Computed values

Formula & System & Theory & Remark & Thermochemical threshold energy at 0 K [eV] \\
\hline
electron-impact cracking of MoO$_{2}$(NH$_{2}$) gas to MoO(NH$_{2}$)⁺ + O + 2e⁻ & - & ωB97M-V//ωB97X-D3(BJ) & not checked against measurements; unsure, as CCSD(T) disagrees & 13.97 \\
dissociation of an isolated SiH$_{2}$ClI molecule into SiH$_{2}$I and Cl⁻ upon capture of a free electron & - & CCSD(T)//ωB97X-D3(BJ) & not checked against measurements & 1.04 \\
electron-impact cracking of OsOF gas to OsF⁺ + O + 2e⁻ & - & ωB97M-V//ωB97X-D3(BJ) & not checked against measurements & 14.81 \\
gas-phase dissociative electron attachment e⁻ + InMe(NMe2)2 → In(NMe2)2 + CH3⁻ & - & B2GP-PLYP-D3(BJ)//ωB97X-D3(BJ) & not checked against measurements & 2.64 \\
gas-phase ion-pair dissociation e⁻ + HfS$_{2}$ → HfS⁺ + S⁻ + e⁻ & - & B2GP-PLYP-D3(BJ)//ωB97X-D3(BJ) & not checked against measurements & 10.10 \\
the gas-phase dissociative electron attachment e⁻ + Zr(NMe2)(OH) → Zr(OH)⁻ + NMe2 & - & B2GP-PLYP-D3(BJ)//ωB97X-D3(BJ) & not checked against measurements; a ground state's spin is unsure; spin-contaminated & 3.45 \\
appearance of F⁺ from gaseous WSF under electron impact (co-products: WS + 2 e⁻) & - & PBE0-D3(BJ)//ωB97X-D3(BJ) & not checked against measurements; a ground state's spin is unsure & 23.56 \\
gas-phase dissociative ionization e⁻ + Te(iPr)Cl → TeCl + iPr⁺ + 2 e⁻ & - & PBE0-D3(BJ)//ωB97X-D3(BJ) & not checked against measurements & 9.42 \\
electron-impact cracking of AsCl$_{2}$Br gas to AsCl$_{2}$⁺ + Br + 2e⁻ & - & r2SCAN-D4//ωB97X-D3(BJ) & not checked against measurements & 11.30 \\
the gas-phase dissociative ionization e⁻ + SiHFI2 → SiFI2 + H⁺ + 2 e⁻ & - & B2GP-PLYP-D3(BJ)//ωB97X-D3(BJ) & not checked against measurements & 17.19 \\
gas-phase dissociative electron attachment e⁻ + ScCp → Sc + Cp⁻ & - & r2SCAN-D4//ωB97X-D3(BJ) & not checked against measurements & 2.26 \\
gas-phase dissociative electron attachment e⁻ + C5F12 → n-C4F9 + CF3⁻ & parent molecule: perfluoropentane & r2SCAN-D4//ωB97X-D3(BJ) & not checked against measurements & 2.01 \\
gas-phase dissociative electron attachment e⁻ + EtC≡CEt → CH3CH2CCCH2CH2⁻ + H & parent molecule: 3-hexyne & CCSD(T)//ωB97X-D3(BJ) & not checked against measurements & 4.14 \\
gas-phase dissociative ionization e⁻ + MgH(NHMe) → Mg(NHMe) + H⁺ + 2 e⁻ & - & CCSD(T)//ωB97X-D3(BJ) & not checked against measurements & 16.58 \\
gas-phase dissociative ionization e⁻ + AlMe(NHMe) → AlMe + NHMe⁺ (rearranged) + 2 e⁻ & - & ωB97M-V//ωB97X-D3(BJ) & not checked against measurements & 8.45 \\
gas-phase ion-pair formation e⁻ + CdMe → Cd⁺ + CH3⁻ + e⁻ & - & B2GP-PLYP-D3(BJ)//ωB97X-D3(BJ) & not checked against measurements & 9.25 \\
the gas-phase dissociative electron attachment e⁻ + ZnH(iPr) → ZnH + iPr⁻ & - & ωB97M-V//ωB97X-D3(BJ) & not checked against measurements & 2.93 \\
gas-phase ion-pair dissociation e⁻ + SnF$_{2}$Cl → SnF$_{2}$⁺ + Cl⁻ + e⁻ & - & CCSD(T)//ωB97X-D3(BJ) & not checked against measurements & 9.12 \\
appearance of Cl⁺ from gaseous BCl$_{2}$(O$_{2}$CH) under electron impact (co-products: BCl(O$_{2}$CH) + 2 e⁻) & - & r2SCAN-D4//ωB97X-D3(BJ) & not checked against measurements & 17.30 \\
appearance of Cl⁺ from gaseous GeF$_{2}$Cl under electron impact (co-products: GeF$_{2}$ + 2 e⁻) & - & r2SCAN-D4//ωB97X-D3(BJ) & not checked against measurements & 14.89 \\
the gas-phase dissociative electron attachment e⁻ + CFI → CF + I⁻ & - & B2GP-PLYP-D3(BJ)//ωB97X-D3(BJ) & not checked against measurements & -1.08 \\
gas-phase ion-pair dissociation e⁻ + WOI → WO⁺ + I⁻ + e⁻ & - & r2SCAN-D4//ωB97X-D3(BJ) & not checked against measurements & 8.15 \\
gas-phase ion-pair formation e⁻ + MeCpH → C6H7⁺ (SMILES [CH2]C1=CC=CC1) + H⁻ + e⁻ & parent molecule: 1-methylcyclopentadiene & PBE0-D3(BJ)//ωB97X-D3(BJ) & not checked against measurements & 9.69 \\
electron-induced heterolytic dissociation FeCl(CO)$_{4}$ → FeCl(CO)$_{3}$⁻ + CO⁺ in the gas phase & - & ωB97M-V//ωB97X-D3(BJ) & not checked against measurements; the double hybrid and the other functionals disagree & 12.57 \\